Calculated properties

Within a collision-limit estimate on PBE0-D3(BJ), the gas-phase reaction WCl2(NMe2)4 → WCl(NMe2)4 + Cl (remark: not checked against measurements; the functionals disagree widely) is found to have a log10 of an upper bound on the high-pressure rate constant in s⁻¹ (200 °C) of -14.7, a log10 of an upper bound on the high-pressure rate constant in s⁻¹ (300 °C) of -9.1 and a log10 of an upper bound on the high-pressure rate constant in s⁻¹ (400 °C) of -5.3.
Within a collision-limit estimate on PBE0-D3(BJ), the gas-phase reaction AlMe(NMe2)2 → AlMe(NMe2) + NMe2 (remark: not checked against measurements) is found to have a log10 of an upper bound on the high-pressure rate constant in s⁻¹ (200 °C) of -20.1, a log10 of an upper bound on the high-pressure rate constant in s⁻¹ (300 °C) of -13.2 and a log10 of an upper bound on the high-pressure rate constant in s⁻¹ (400 °C) of -8.3.
the gas-phase reaction [BCl2(NH2)]2 → 2 BCl2(NH2) was studied in a collision-limit estimate on r2SCAN-D4//PBE0-D3(BJ) (remark: not checked against measurements; at the collision or kT/h limit), where its log10 of an upper bound on the high-pressure rate constant in s⁻¹ (200 °C) equals 13.0.
Within a collision-limit estimate on ωB97M-V//PBE0-D3(BJ), the gas-phase reaction IrCp(CO)(PEt3) → IrCp(CO) + PEt3 (remark: not checked against measurements; a ground state's spin is unsure) is found to have a log10 of an upper bound on the high-pressure rate constant in s⁻¹ (200 °C) of -13.5, a log10 of an upper bound on the high-pressure rate constant in s⁻¹ (300 °C) of -7.5 and a log10 of an upper bound on the high-pressure rate constant in s⁻¹ (400 °C) of -3.3.
the gas-phase reaction InH2I → InHI + H was studied in a collision-limit estimate on CCSD(T)//PBE0-D3(BJ) (remark: not checked against measurements), where its log10 of an upper bound on the high-pressure rate constant in s⁻¹ (200 °C) equals -14.7, its log10 of an upper bound on the high-pressure rate constant in s⁻¹ (300 °C) equals -9.2 and its log10 of an upper bound on the high-pressure rate constant in s⁻¹ (400 °C) equals -5.3.
Within a collision-limit estimate on PBE0-D3(BJ), the gas-phase reaction AlMe2(OH) → AlMe2 + OH (remark: not checked against measurements) is found to have a log10 of an upper bound on the high-pressure rate constant in s⁻¹ (200 °C) of -40.1, a log10 of an upper bound on the high-pressure rate constant in s⁻¹ (300 °C) of -30.1 and a log10 of an upper bound on the high-pressure rate constant in s⁻¹ (400 °C) of -23.0.
Within a collision-limit estimate on ωB97M(2)//PBE0-D3(BJ), the gas-phase reaction ZnMe(OMe) → ZnMe + OMe (remark: not checked against measurements) is found to have a log10 of an upper bound on the high-pressure rate constant in s⁻¹ (200 °C) of -23.1, a log10 of an upper bound on the high-pressure rate constant in s⁻¹ (300 °C) of -16.0 and a log10 of an upper bound on the high-pressure rate constant in s⁻¹ (400 °C) of -11.0.
the gas-phase reaction AlMe2(CF3) → AlMe2 + CF3 was studied in a collision-limit estimate on CCSD(T)//PBE0-D3(BJ) (remark: not checked against measurements), where its log10 of an upper bound on the high-pressure rate constant in s⁻¹ (200 °C) equals -20.1, its log10 of an upper bound on the high-pressure rate constant in s⁻¹ (300 °C) equals -13.5 and its log10 of an upper bound on the high-pressure rate constant in s⁻¹ (400 °C) equals -8.8.
the gas-phase reaction Ti(MeCp)(NMe2)3 → Ti(MeCp)(NMe2)2 + NMe2 was studied in a collision-limit estimate on ωB97M(2)//PBE0-D3(BJ) (remark: not checked against measurements), where its log10 of an upper bound on the high-pressure rate constant in s⁻¹ (200 °C) equals -11.9, its log10 of an upper bound on the high-pressure rate constant in s⁻¹ (300 °C) equals -6.3 and its log10 of an upper bound on the high-pressure rate constant in s⁻¹ (400 °C) equals -2.4.
Within a collision-limit estimate on r2SCAN-D4//PBE0-D3(BJ), the gas-phase reaction GeH2(PH3) → GeH2 + PH3 (remark: not checked against measurements) is found to have a log10 of an upper bound on the high-pressure rate constant in s⁻¹ (200 °C) of 5.2, a log10 of an upper bound on the high-pressure rate constant in s⁻¹ (300 °C) of 7.1 and a log10 of an upper bound on the high-pressure rate constant in s⁻¹ (400 °C) of 8.5.
Within a collision-limit estimate on CCSD(T)//PBE0-D3(BJ), the gas-phase reaction BMe2(OMe) → BMe2 + OMe (remark: not checked against measurements) is found to have a log10 of an upper bound on the high-pressure rate constant in s⁻¹ (200 °C) of -44.1, a log10 of an upper bound on the high-pressure rate constant in s⁻¹ (300 °C) of -33.0 and a log10 of an upper bound on the high-pressure rate constant in s⁻¹ (400 °C) of -25.2.
the gas-phase reaction SbMe2(OMe) → SbMe2 + OMe was studied in a collision-limit estimate on ωB97M-V//PBE0-D3(BJ) (remark: not checked against measurements), where its log10 of an upper bound on the high-pressure rate constant in s⁻¹ (200 °C) equals -13.2, its log10 of an upper bound on the high-pressure rate constant in s⁻¹ (300 °C) equals -7.7 and its log10 of an upper bound on the high-pressure rate constant in s⁻¹ (400 °C) equals -3.9.